{"formula": "SiSbTe3", "sg": "P21/m", "xc": "rVV10", "remark": "without LO-TO splitting", "highest phonon wavenumber at q = 0 (without LO–TO splitting) [cm^-1]": 250}
{"formula": "MoSnTi2", "sg": "Cmcm", "xc": "PET-OMat-S (machine-learned potential)", "remark": "without LO-TO splitting", "highest phonon wavenumber at q = 0 (without LO–TO splitting) [cm^-1]": 295}